Calculated properties

crystal; symmetry; system; functional; remark; result
TiO2 (rutile phase, 8-f.u. supercell, 1 Ti replaced with Sn); -; (101) film clamped to the lattice of SnO2, space group P1, the ideal rutile cell's axes; PBEsol on r2SCAN+rVV10 geometries; "not checked against measurements; for one orientation of the dopants"; "mean Born effective charge of Ti along a 5.39 e; mean Born effective charge of Ti along b 5.31 e; mean Born effective charge of Ti along c 7.20 e; mean Born effective charge of Sn along a 4.52 e; mean Born effective charge of Sn along b 4.81 e; mean Born effective charge of Sn along c 5.19 e"
H diffusion toward the bulk at the Si-terminated NiSi2(111) surface; -; the most weakly bound atom of an adsorbed layer of 9.8 H atoms/nm² (5 per cell), with the others left on the surface, from its most stable site up to 2.58 Å deep to that 2.58 to 5.16 Å deep, no tunneling; r2SCAN+rVV10 + harmonic transition-state theory on rescaled rev-vdW-DF2 geometries and vibrations; not checked against measurements; "log10 of the rate constant in s⁻¹ (200 °C) 6.9; log10 of the rate constant in s⁻¹ (300 °C) 8.0; log10 of the rate constant in s⁻¹ (400 °C) 8.7"
monoclinic HfO2; P21/c; F on O's site next to N on O's site, charge +1, spin 1/2, on the O site with 3 Hf at a mean 2.08 Å and the O site with 3 Hf at a mean 2.08 Å, about C1 symmetry, nucleus: F with 3 Hf at 2.17 to 2.28 Å and 1 O at 2.48 Å, part of the defect, 2.76 Å from the atom with the most spin; DD-PBE0 on HSE06 geometries; this charge is never the stable one; "isotropic ¹⁹F hyperfine coupling a 21.1 MHz; axial ¹⁹F hyperfine coupling b (A∥ = a + 2b) 12.4 MHz; net spin on the atom (in its Voronoi cell) 0.008 electrons"
interstitial O in a stack of amorphous Al2O3 between Pt(111) electrodes; -; 3.9 Å inside the electrode from interface 1, 9.9×10¹³ per cm²; LAK; "one site in one model; includes a wider rearrangement of the stack; run without spin; not checked against measurements"; formation energy at the electrode's Fermi level (against O2 molecules) 0.89 eV
TaBr5 adsorbed on Al-terminated Al3Ta(110) precovered with 7.2 Br per nm²; -; 1.4 nm² cell; RPBE//rev-vdW-DF2; "the same calculation in rev-vdW-DF2 missed its lab check on clean surfaces; the surface itself rearranges; may include a further rebuilding of the surface"; adsorption energy (negative if bound) 0.32 eV
reaction Cu(acac)2* → Cu(acac)* + acac* on Al-terminated θ-CuAl2(001) precovered with 1.6 CH3CH(CH2)CH3 per nm²; -; 1.83 nm² cell, acac: acetylacetonate; harmonic transition-state theory on optB88-vdW//rev-vdW-DF2; "the same calculation in rev-vdW-DF2 missed its lab check on clean surfaces' barriers; a bond is so stretched that an adsorbate may be little more than its pieces; the layer rearranges into a lower form than its reference; a pose with a barely broken bond is lower; an adsorbed state may be short-lived; it may split as it lands; the surface itself rearranges; counts from the reactant's rearranged layer; no saddle, as the path falls straight to the products; may be too fast, as any rise to the separated fragments isn't counted"; "log10 of the forward rate constant in s⁻¹ (200 °C) 13.0; log10 of the forward rate constant in s⁻¹ (300 °C) 13.1; log10 of the forward rate constant in s⁻¹ (400 °C) 13.1"
the reaction CH3C* → CH3* + C* on Al-terminated RuAl(100); -; -; RPBE//rev-vdW-DF2; not checked against measurements; reaction energy (each species adsorbed separately) -0.30 eV
SiH3SiH on the mixed nickel/silicon-terminated NiSi (111) surface; -; -; r2SCAN+rVV10//rev-vdW-DF2; "the same calculation in rev-vdW-DF2 missed its lab check; some starts fell apart, so it may be short-lived"; formation energy (against SiH4(g) and H2(g)) -0.92 eV
scandium trialuminide (Al3Sc); Pm-3m, cubic; free-standing (100) slab, 1.02 nm thick,, 5 atomic layers, both faces Al-terminated, with 6 O atoms/nm² adsorbed in an ordered layer on the top face, 300 K, current along [011]; PBEsol on rescaled r2SCAN geometries; not checked against measurements; "ballistic conductance per width (Fermi level shifted by -0.2 eV) 4.19 G₀/nm; ballistic conductance per width (Fermi level shifted by -0.1 eV) 4.75 G₀/nm; ballistic conductance per width (Fermi level shifted by +0.1 eV) 6.22 G₀/nm; ballistic conductance per width (Fermi level shifted by +0.2 eV) 5.77 G₀/nm"
on Rh(111), the step Rh(cyclo-C(CHCH3)CHCHCHCH)(a) → Rh(a) + cyclo-C(CHCH3)CHCHCHCH(a); -; -; harmonic transition-state theory on rev-vdW-DF2; this method missed its lab check on barriers; "log10 of the forward rate constant in s⁻¹ (200 °C) 9.3; log10 of the forward rate constant in s⁻¹ (300 °C) 9.9; log10 of the forward rate constant in s⁻¹ (400 °C) 10.3; log10 of the backward rate constant in s⁻¹ (300 °C, per site at unit coverages) 9.7"
F on O's site in amorphous In-Ga-Zn oxide (In:Ga:Zn = 3:1:2); -; -; HISS; "a learned potential made the glass; not checked against measurements; the sites that gave a value needn't be typical"; "standard deviation over sites of the reaction energy of filling the O vacancy (from ½F2, charge 0 when empty and +1 when filled, Fermi level at the conduction band minimum) 0.56 eV; standard deviation over sites of the reaction energy of filling the O vacancy (from ½F2, charge +2 when empty and +1 when filled, Fermi level at the conduction band minimum) 0.61 eV"
non-polar Pbcn phase of HfO2 with 6.25% of the cations replaced by Sc and 1.56% of the O sites vacant for charge compensation; -; clamped to the polar phase's (001) plane at -3% biaxial strain, in its own lowest orientation, one quasi-random Hf30Sc2O63 cell; LDA; not checked against measurements; "shortest edge of the pseudocubic cell 4.827 Å; middle edge of the pseudocubic cell 5.019 Å; longest edge of the pseudocubic cell 5.687 Å"
sapphire (aluminium oxide); -; O_i, charge 0, C2 symmetry; HSE06 at r2SCAN's lattice; -; bond length O-O (at the defect) 1.431 Å
F-covered monoclinic ZrO2(-111), 18.0 F atoms/nm²; -; reaction ZrBr3* + F* + HBr(g) → ZrBr4* + HF(g) at a top Zr atom (originally bonded to already come out onto the surface, 6.4 Å from its site, and has 6 F), in a rebuilt form of the surface, 1.33 nm² cell; ωB97M-V//r2SCAN+rVV10; "not checked against measurements; a state may be metastable; includes a rearrangement of the surface; the surface has many rebuilt forms, and lower ones may exist; the surface is metastable, as it has a lower form"; reaction energy of the ligand's uptake 0.40 eV
amorphous InGaZnO4; -; "Ga atom (bonded to 4 O; 2.87 Å from the defect) at interstitial H (charge -1; as H on metal; nearest metals In at 1.7 Å, Ga at 1.9 Å, Ga at 2.9 Å, In at 3.4 Å and In at 3.5 Å)"; LAK on r2SCAN geometries; "such values missed their lab check; a learned potential made the glass; usually not the lowest form at this charge"; quadrupole coupling C_Q of ⁷¹Ga 18.8 MHz
Si-N bond scission by aqueous HF in SiH(OH)2-NHSiH3 (a model cluster for Si3N4); -; 3 further explicit waters, etchant at 1 mol/L, associative path; ωB97M-V/C-PCM//B3LYP-D4; "this method missed its lab check; ωB97M-V's Si-N barriers are far below those from measured etch rates"; "Gibbs energy barrier at 25 °C (largest rise from the reactants or any minimum reached first) 53.8 kJ/mol; log10 of the Eyring rate per bond in s⁻¹ (25 °C, 1 mol/L of etchant) 3.4"